Computed values

| compound | space group | case | method | remark | result |
|---|---|---|---|---|---|
| Ta₂Nb₃C₂N₃ | Amm2 | biaxial ε_∥ = -1%, (001) plane | DFT (PBE) | - | near-Fermi-level density of states (DOS, window half-width ≈ 0.2 eV) 0.491 states/eV per atom; ΔE vs. the undeformed cell 5.141 meV per atom; mean biaxial stress (tension positive) -7.077 GPa |
| Mo₃Ag | P2/m | +3% strain applied along the [100] axis | DFT-LDA | - | near-Fermi-level density of states (DOS, window half-width ≈ 0.2 eV) 0.749 states/eV per atom; ΔE vs. the undeformed cell 4.963 meV per atom; axial stress under uniaxial loading (tensile positive) 2.964 GPa |
| selenium | C2/m | at 0.5 GPa | DFT (PBE) | doubtful | near-Fermi-level density of states (DOS, window half-width ≈ 0.2 eV) 0.189 states/eV per atom |
| Cu₂AgSn | Fm-3m | - | DFT (PBEsol) | - | near-Fermi-level density of states (DOS, window half-width ≈ 0.2 eV) 0.214 states/eV per atom; average band velocity magnitude at E_F 12.38 10⁵ m/s |
| Cr₃Si₄As₂ | C222 | - | DFT-LDA | - | near-Fermi-level density of states (DOS, window half-width ≈ 0.2 eV) 0.729 states/eV per atom; spin polarization ratio near the Fermi energy 30.32 %; largest on-site spin moment 0.728 μB |
| IrPtO₄ | Cmmm | - | DFT (PBEsol) | - | near-Fermi-level density of states (DOS, window half-width ≈ 0.2 eV) 0.661 states/eV per atom |
| Fe3Ni3AlSb | Amm2 | -0.75% biaxial strain in the (001) plane | AM05 | - | near-Fermi-level density of states (DOS, window half-width ≈ 0.2 eV) 0.802 states/eV per atom; spin polarization ratio near the Fermi energy -29.23 %; largest on-site spin moment 1.968 μB |
| InBSeF4 | F-43m | - | DFT-LDA | doubtful | near-Fermi-level density of states (DOS, window half-width ≈ 0.2 eV) 0.092 states/eV per atom |
| ordered Ga₀.₅Al₀.₅Bi | P3m1 | - | DFT (PBE) | doubtful: the k-mesh, or the interpolation on it, may be too coarse | near-Fermi-level density of states (DOS, window half-width ≈ 0.2 eV) 0.040 states/eV per atom |
| CuCoNi₂ | F-43m | - | DFT (PBE) | - | near-Fermi-level density of states (DOS, window half-width ≈ 0.2 eV) 1.138 states/eV per atom; average band velocity magnitude at E_F 1.904 10⁵ m/s; spin polarization ratio near the Fermi energy -69.18 %; largest on-site spin moment 1.805 μB |
| VWN₂ | Pmm2 | -0.8% strain applied along the [001] axis | r2SCAN meta-GGA | - | near-Fermi-level density of states (DOS, window half-width ≈ 0.2 eV) 0.463 states/eV per atom; average band velocity magnitude at E_F 4.006 10⁵ m/s; ΔE vs. the undeformed cell 1.214 meV per atom; axial stress under uniaxial loading (tensile positive) -4.931 GPa |
| ordered Hf₀.₇₅Ti₀.₂₅N | Pm-3m | biaxial ε_∥ = +1%, (111) plane | DFT (PBEsol) | - | near-Fermi-level density of states (DOS, window half-width ≈ 0.2 eV) 0.368 states/eV per atom; ΔE vs. the undeformed cell 3.033 meV per atom; mean biaxial stress (tension positive) 4.703 GPa |